DFT results

| Formula | Symmetry | System | Theory | Remark | Surface energy [J/m²] |
|---|---|---|---|---|---|
| monoclinic InSbTe$_4$ | #12 | (010) face, d$_{slab}$ = 4.3 Å | DFT (PBEsol) | - | 0.26 |
| TiPdGe | P63mc | (11-20) surface, 4.2 Å film | DFT-LDA | doubtful: it includes the strain energy of another functional's geometry | 1.81 |
| AgBSe2 | I-42d | (110) surface, 4.0 Å film | TM | doubtful: it includes the strain energy of another functional's geometry | 0.23 |
| orthorhombic TlRbCsSb | #44 | (100) face, d$_{slab}$ = 9.2 Å | hybrid DFT (HSE06) | doubtful: it includes the strain energy of another functional's geometry | 0.17 |
| tetragonal GeSiC | #119 | (100) face, d$_{slab}$ = 8.3 Å | hybrid DFT (HSE06) | doubtful: it includes the strain energy of another functional's geometry | 1.48 |
| tetragonal Co$_2$PdGe$_2$ | #127 | (101) face, d$_{slab}$ = 8.8 Å | DFT (r2SCAN) | doubtful | 1.33 |
| cubic RhSrKH$_6$ | #216 | (110) face, d$_{slab}$ = 10.8 Å | HISS | doubtful: it includes the strain energy of another functional's geometry | 0.40 |
| α-AgVO3 | C2/c | (001) surface, 7.9 Å film | DFT (r2SCAN) | - | 0.49 |
| NiHfAs2 | P4/nmm | (100) surface, 5.7 Å film | DFT (PBEsol) | - | 1.48 |
| orthorhombic Ta$_2$TiGe$_6$ | #21 | (001) face, d$_{slab}$ = 6.7 Å | DFT (PBEsol) | - | 2.11 |
| hexagonal Ga$_5$IrZr$_3$ | #189 | (10-10) face, d$_{slab}$ = 5.7 Å | DFT (r2SCAN) | - | 1.65 |
| tetragonal InRh$_4$Mg$_5$ | #123 | (110) face, d$_{slab}$ = 4.4 Å | hybrid DFT (HSE06) | doubtful: it includes the strain energy of another functional's geometry | 1.45 |
| tetragonal Ru$_2$LaGeSi | #107 | (100) face, d$_{slab}$ = 4.2 Å | PET-MAD-S 1.6 (machine-learned potential) | - | 1.92 |
| orthorhombic NiY$_2$Ge$_6$ | #38 | (010) face, d$_{slab}$ = 7.9 Å | hybrid DFT (HSE06) | doubtful: it includes the strain energy of another functional's geometry | 1.08 |
| orthorhombic SnAuBa | #44 | (100) face, d$_{slab}$ = 7.4 Å | r2SCAN+SOC | doubtful: it includes the strain energy of another functional's geometry | 0.72 |
| MnP-type platinum silicide | - | (110) face, d$_{slab}$ = 6.1 Å | MACE-MPA-0 (machine-learned potential) | - | 1.36 |